A Ga atom (neighbours O at 1.86, 1.86 and 1.86 Å; H at 1.54 Å; nearest metal Zn at 3.16 Å; 1.54 Å from the defect) at an O vacancy holding two H (charge 0; as two H on metals; the missing O was bonded to 2 In, 1 Ga and 1 Zn; nearest metals Zn at 2.0 Å, Ga at 2.4 Å, In at 2.5 Å, In at 2.5 Å and Ga at 3.3 Å) in reduced-density amorphous InGaZnO4 (ρ = 4.75 g cm⁻³) was studied in HSE06 on r2SCAN geometries (remark: such values missed their lab check; a learned potential made the glass), where its gallium-71 quadrupolar coupling C_Q equals -20.2 MHz and its EFG asymmetry parameter η equals 0.61.